Computed values

| compound | space group | method | result |
|---|---|---|---|
| Sr2Pt3O8 | C2/m, No. 12 | DFT-r2SCAN | electron density of states mass 4.1 m_e; effective density of conduction states at 300 K 2.1e+20 per cm³; distance to the next conduction band 0.34 eV; hole mass 3.5 m_e; hole density of states mass 5.0 m_e; effective density of valence states at 300 K 2.8e+20 per cm³ |
| C14H18Cu2N2O14 | P-1 | r²SCAN+rVV10 | electron density of states mass 26 m_e; effective density of conduction states at 300 K 3.4e+21 per cm³; distance to the next conduction band of its spin 0.60 eV; hole mass 39 m_e; hole mass within layers 34 m_e; hole density of states mass 16 m_e |
| Cs3TbEr2Se6 | C2/m, No. 12 | r²SCAN+rVV10 | electron density of states mass 1.1 m_e; effective density of conduction states at 300 K 3e+19 per cm³; distance to the next conduction band 0.51 eV; hole mass 0.76 m_e; hole density of states mass 1.5 m_e; effective density of valence states at 300 K 4.5e+19 per cm³ |
| K2HBr | Pnma | r²SCAN+rVV10 | electron density of states mass 1.0 m_e; effective density of conduction states at 300 K 2.6e+19 per cm³; distance to the next conduction band 0.00 eV; hole mass 3.5 m_e; hole density of states mass 4.8 m_e; effective density of valence states at 300 K 2.6e+20 per cm³ |
| Sr2ZnP2 | Cmc2_1, No. 36 | r²SCAN+rVV10 | electron density of states mass 0.57 m_e; effective density of conduction states at 300 K 1.1e+19 per cm³; distance to the next conduction band 0.52 eV; hole mass 0.48 m_e; hole density of states mass 0.61 m_e; effective density of valence states at 300 K 1.2e+19 per cm³ |
| K2FeMo2O8·2H2O | P-1, No. 2 | r²SCAN+U | electron density of states mass 9.0 m_e; effective density of conduction states at 300 K 6.8e+20 per cm³; distance to the next conduction band of its spin 0.00 eV; distance to the conduction bottom of the other spin 0.00 eV; hole density of states mass 18 m_e; effective density of valence states at 300 K 2e+21 per cm³ |
| Sr3Mn2ZrO9 | P-3m1, No. 164 | r²SCAN+U | electron density of states mass 5.1 m_e; effective density of conduction states at 300 K 2.9e+20 per cm³; distance to the next conduction band of its spin 0.00 eV; hole mass 2.1 m_e; hole density of states mass 3.4 m_e; effective density of valence states at 300 K 1.6e+20 per cm³ |
| YMnInS3 | Cmcm, No. 63 | DFT-r2SCAN | electron density of states mass 5.4 m_e; effective density of conduction states at 300 K 3.1e+20 per cm³; distance to the next conduction band of its spin 0.00 eV; hole mass 1.2 m_e; hole density of states mass 1.8 m_e; effective density of valence states at 300 K 5.8e+19 per cm³ |
| KAl(SeO4)2 | P-3, No. 147 | DFT-r2SCAN | electron density of states mass 0.63 m_e; effective density of conduction states at 300 K 1.3e+19 per cm³; distance to the next conduction band 0.94 eV; hole mass 3.7 m_e; hole density of states mass 6.1 m_e; effective density of valence states at 300 K 3.8e+20 per cm³ |
| Cs2ZnCrS4 | Fddd, No. 70 | r²SCAN+rVV10 | electron density of states mass 7.6 m_e; effective density of conduction states at 300 K 5.3e+20 per cm³; distance to the next conduction band of its spin 0.00 eV; hole mass 18 m_e; hole density of states mass 9.9 m_e; effective density of valence states at 300 K 7.9e+20 per cm³ |
| Gd2O2IBr | P4mm, No. 99 | r²SCAN+rVV10 | electron density of states mass 3.4 m_e; effective density of conduction states at 300 K 1.6e+20 per cm³; distance to the next conduction band of its spin 0.08 eV; distance to the conduction bottom of the other spin 0.10 eV; hole mass 0.86 m_e; hole density of states mass 3.2 m_e |
| CsThSe2F | P2_1/m, No. 11 | r²SCAN+rVV10 | electron density of states mass 2.6 m_e; effective density of conduction states at 300 K 1e+20 per cm³; distance to the next conduction band 0.24 eV; hole mass 3.1 m_e; hole density of states mass 5.2 m_e; effective density of valence states at 300 K 2.9e+20 per cm³ |